Calculated properties

[RPBE] Al1 Co2 Ge2 [No. 164], (0001) face: DFT-RPBE adsorption energy E_ads of C = 3.07 eV, E_ads of CH₃ (RPBE) = 0.79 eV, energy of adsorption of C minus that of CH₃ using the Hammer–Hansen–Nørskov revised PBE (RPBE) functional = 2.28 eV
[RPBE] In2 La1 Ni2 [No. 12], (310) face (remark: relaxed again to a volume 9% larger than its try's): DFT-RPBE adsorption energy E_ads of C = 3.21 eV, DFT-RPBE adsorption energy E_ads of O = -0.66 eV, RPBE adsorption energy of C relative to that of O = 3.86 eV
[RPBE] Hf1 Ru8 Si7 [No. 221], (110) face, slab: large: DFT-RPBE adsorption energy E_ads of C = 2.42 eV, DFT-RPBE adsorption energy E_ads of O = -0.69 eV, RPBE adsorption energy of C relative to that of O = 3.11 eV
[RPBE] B20 MnSi [No. 198], (100) face, slab: large: DFT-RPBE adsorption energy E_ads of C = 2.48 eV, DFT-RPBE adsorption energy E_ads of O = -0.44 eV, RPBE adsorption energy of C relative to that of O = 2.92 eV
[RPBE] SrCa2SiO5 [P21/c] (remark: +5.35 eV on another face): DFT-RPBE adsorption energy E_ads of C = 4.99 eV
[RPBE] Co1 Ni1 Si1 [No. 62], (210) face, slab: large: DFT-RPBE adsorption energy E_ads of C = 2.00 eV, DFT-RPBE adsorption energy E_ads of O = -0.18 eV, RPBE adsorption energy of C relative to that of O = 2.18 eV
[RPBE] Al3 Be1 C4 Pa1 [No. 8], (010) face: DFT-RPBE adsorption energy E_ads of C = 0.43 eV
[RPBE] Pb1 Pt1 Y1 [No. 216], (111) face: DFT-RPBE adsorption energy E_ads of C = 3.35 eV, E_ads of CH₃ (RPBE) = 0.48 eV, energy of adsorption of C minus that of CH₃ using the Hammer–Hansen–Nørskov revised PBE (RPBE) functional = 2.87 eV
[RPBE] Ni3 V1 [No. 194], (0001) face, slab: large: DFT-RPBE adsorption energy E_ads of C = 2.48 eV, DFT-RPBE adsorption energy E_ads of O = -0.75 eV, RPBE adsorption energy of C relative to that of O = 3.24 eV
[RPBE] S38 Ta6 Ti1 V12 W1 [No. 1], (001) face (remark: relaxed again to a c axis 8% longer than its try's): DFT-RPBE adsorption energy E_ads of C = 4.13 eV
[RPBE] Heusler ScPd2Sn [Fm-3m], (110) surface, slab: large: DFT-RPBE adsorption energy E_ads of C = 2.56 eV, E_ads of CH₃ (RPBE) = 0.85 eV, energy of adsorption of C minus that of CH₃ using the Hammer–Hansen–Nørskov revised PBE (RPBE) functional = 1.71 eV
[RPBE] Ga2 Ge5 Ni4 [No. 166], (0001) face: DFT-RPBE adsorption energy E_ads of C = 3.88 eV, E_ads of CH₃ (RPBE) = 0.79 eV, energy of adsorption of C minus that of CH₃ using the Hammer–Hansen–Nørskov revised PBE (RPBE) functional = 3.10 eV